Simulation summary

Compound	Symmetry	System	Method	Remark	Average change in strontium 3d binding energy from its perfect-crystal value for 2 atoms 3.0 Å from the defect center (initial-state approximation) [eV]	Average change in strontium 3d binding energy from its perfect-crystal value for 2 atoms 3.1 Å from the defect center (initial-state approximation) [eV]	Initial-state Ti 2p core-level binding energy shift relative to the pristine crystal for an atom 3.4 Å from the defect center [eV]	Average change in strontium 3d binding energy from its perfect-crystal value for 4 atoms 3.5 Å from the defect center (initial-state approximation) [eV]	Initial-state Ti 2p core-level binding energy shift relative to the pristine crystal for an atom 3.8 Å from the defect center [eV]	Titanium 2p initial-state chemical shift in binding energy, referenced to the perfect lattice and averaged over the 2 atoms in the lower-valued of 2 distinct sets lying 3.9 Å from the centre of the defect [eV]
tetragonal strontium titanium trioxide	I4/mcm	H_{i}-V_{Ti}, in the q = -3 charge state	r2SCAN	such values missed their lab check, which had only other elements	0.03	0.01	0.00	0.03	-0.58	-0.64